Crystal & System & Functional & Remark & Result \\
\hline
bare Cu(111) & ordered monolayer of the phosphonic acid C4H11O3P (R-PO(OH)2 → RPO3* + H2, R = butyl) & BEEF-vdW on rev-vdW-DF2 geometries & this kind of calculation missed its lab check; at one density or more, includes a rearrangement of the surface; at one density or more, without spin, though the layer may be magnetic & grafting density σ with minimum energy per molecule (σ = 3.64, 4.55 or 5.21) 4.55 molecules/nm² \\
pristine α-Al$_{2}$O$_{3}$(0001) & ordered monolayer of the carboxylic acid C12H24O2 (R-COOH → RCOO* + H*, R = undecyl, H* on a surface anion) & r²SCAN+rVV10 on rev-vdW-DF2 geometries & this kind of calculation missed its lab check & grafting density σ with minimum energy per molecule (σ = 2.56, 3.41 or 5.11) 3.41 molecules/nm² \\
clean tungsten (110) surface & ordered monolayer of the alcohol C8H18O (R-OH → RO* + ½ H2, R = octyl) & optB88-vdW on rev-vdW-DF2 geometries & this kind of calculation missed its lab check & grafting density σ with minimum energy per molecule (σ = 3.54, 4.04 or 4.72) 3.54 molecules/nm² \\